r2SCAN+rVV10 predicts that the reaction O-H* + Mo(PhEt)2 → O-Mo(PhEt)(PhEt·H)* (Mo(PhEt)2 = bis(ethylbenzene)molybdenum) at a full inhibitor layer of (dimethylamino)trimethylsilane (bound by SiMe3(NMe2) + H* → SiC3H9* + C2H7N; 2.8 per nm²) on amorphous SiO<sub>2</sub> with 4.1 OH per 100 Å² of surface (1.45 nm² supercell) (remark: a spectator ligand has slipped on or left its metal; an unconfirmed saddle; one patch of a glass that a learned potential made; the slab has a lower form) has a reacting H-C distance at the transition state of 1.74 Å, a reacting Mo-O distance at the transition state of 2.42 Å, a reacting O-H distance at the transition state of 1.50 Å and a reacting Mo-C distance at the transition state of 2.20 Å.